Calculated properties

The (11-20) surface of MgZnTeS [P3m1] was studied in DFT (r2SCAN), where its ionization potential equals 5.6 eV. Within DFT (r2SCAN), AuCu3-type YPt3 is found to have a phonon-limited resistivity at 300 K along the best direction in r2SCAN of 14.44 μΩ cm, a ratio of the highest to the lowest resistivity by direction in r2SCAN of 1.00, a phonon-limited resistivity at 77 K by Ziman's formula in r2SCAN of 2.85 μΩ cm, a rise of the phonon-limited resistivity with temperature at 300 K in r2SCAN of 0.347 % per K, a Drude lifetime of the electrons at 300 K in r2SCAN of 13.4 fs and a plasma energy in r2SCAN of 5.04 eV. Within r2SCAN+rVV10, a RbScF4(010) slab [Pmmn] is found to have a surface energy of 0.6 J/m². Within Boltzmann equation in r2SCAN, Cu3PSe2S2 [Pmn21] is found to have a ratio of the best direction's lattice thermal conductivity to the worst's at 300 K by the Boltzmann equation in r2SCAN of 1.37, a lattice thermal conductivity in its worst direction at 300 K by the Boltzmann equation in r2SCAN of 2.20 W/(m K), a mean width of the phonons, as a share of their frequency, in r2SCAN at 300 K of 3.5 % and a mean lattice thermal conductivity at 300 K by the Boltzmann equation in r2SCAN of 2.61 W/(m K).